r2SCAN meta-GGA predicts that the (111) surface of B2 LaMg (Pm-3m) (ending in La over Mg and, on the other side, ending in Mg over La) has an average surface formation energy of 1.00 J/m² and a mean direction-averaged surface stress (tensile positive) of 0.4 N/m. r2SCAN+rVV10 predicts that the (2 0 -1) surface of monoclinic TeSe5 (C2) (outermost layer a half layer of Se, subsurface Se and Se, from the bulk band edges) has an ionisation energy of 5.18 eV. r2SCAN+U+rVV10 gives monoclinic Rb2Mo2O5(C2O4)2·2H2O (P21/c) a ΔE_hull of 92 meV/atom and a theoretical density of 3.06 g/cc. r2SCAN+rVV10 predicts that a self-trapped electron in monoclinic Cs3Al2Sb3 (P21/m) (remark: no self-trapped carrier was found) has a trapping energy of 0.00 eV.